First-principles data

Mn$_{2}$Rh$_{2}$Pd$_{2}$InSn in No. 166
functional: DFT (r2SCAN)
average volume per atom: 15.7 Å³/atom

ThTaN$_{3}$ in No. 62
functional: r2SCAN+rVV10
average volume per atom: 13.0 Å³/atom

ZnGaAlTe$_{4}$ in No. 82
functional: r2SCAN+rVV10
average volume per atom: 30.2 Å³/atom

KCuMnS2 in Cccm
functional: DFT (PBE)
average volume per atom: 20.3 Å³/atom